DFT results

bare (1̄11) surface of monoclinic HfO₂, surface Hf atom (bonded to 6 O, and to N of the adsorbate; 1.1 Å below the adsorbate-free surface's top heavy atom; one of 2 alike) beside the adsorbed product of the step Hf(NMe2)3* → Hf(NMe2)2* + NMe2* (earlier: Hf(NMe2)4 dissociates at its bond to NMe2), coverage = 0.76/nm2 | r2SCAN ΔSCF on r2SCAN+rVV10 geometries (remark: its lab check passed, but had no case like this; the product may have lower forms; less sure for a transition metal in a compound) | Hf 4f7/2 chemical shift referenced to the substrate's own Hf 4f7/2 line: -0.29 eV | initial-state component of the Hf 4f7/2 binding energy shift with respect to the substrate line: -0.28 eV | final-state term of ΔEB(Hf 4f7/2) relative to the substrate peak: -0.01 eV